Simulation summary

| crystal | space group | system | theory | remark | result |
|---|---|---|---|---|---|
| rhombohedral SnPbSc2O6 | R3, No. 146 | - | r2SCAN | - | lowest optical phonon at the zone centre (negative if imaginary) 83.07 cm⁻¹ |
| triclinic BaB2SiTe6 | P1, No. 1 | lattice fixed to that of BaB2SiSe6 | PBEsol | without LO-TO splitting | highest zone-center phonon 641 cm⁻¹ |
| monoclinic CuScO2 | C2/m, No. 12 | - | PBEsol | doubtful: it relaxed to a cell whose proportions differ from the given one's by over 8% | mean lattice thermal conductivity at 300 K 17.05 W/(m K); lattice thermal conductivity across the c axis at 300 K 15.64 W/(m K); lattice thermal conductivity along the c axis at 300 K 19.86 W/(m K); mean lattice thermal conductivity at 300 K with a single isotope of each element 17.28 W/(m K) |
| BaNi3O4 | Cmmm | - | MACE-MPA-0 (machine-learned potential) | doubtful: it relaxed to a cell whose proportions differ from the given one's by over 8% | shear modulus (Hill average) 33.08 GPa; Young's modulus (Hill average) 85.47 GPa; Poisson's ratio (Hill average) 0.292; longitudinal speed of sound in a polycrystal 4.732 km/s; transverse speed of sound in a polycrystal 2.565 km/s; elastic Debye temperature 341.2 K |
| tetragonal Al2CuPt2Ru | P-4m2, No. 115 | - | r2SCAN+SOC | - | density of states within about 0.2 eV of the Fermi level 0.618 states/eV per atom |
| hexagonal MgBaPH | P63mc, No. 186 | -3% equibiaxial strain in (0001) | r2SCAN | - | volume 22 Å³ per atom |
| tetragonal InB3N4 | P-4m2, No. 115 | - | mBEEF | - | formation energy -0.5 eV per atom |
| cubic Al2Ni | Fm-3m, No. 225 | - | r2SCAN | - | volume 15 Å³ per atom |